With LAK on r2SCAN geometries, we obtain for a Zn atom (bonded to 4 O and 1 H; to 4 O without the defect; 1.72 Å from the defect) at an O vacancy holding two H (charge 0; as two H on metals; the missing O was bonded to 1 Ga and 3 Zn; nearest metals Zn at 1.7 Å, Zn at 1.9 Å, Zn at 2.5 Å, Ga at 3.1 Å and In at 3.4 Å) in amorphous-phase InGaZnO₄ (remark: such values missed their lab check; a learned potential made the glass) a ⁶⁷Zn quadrupolar coupling constant C_Q of 22.4 MHz.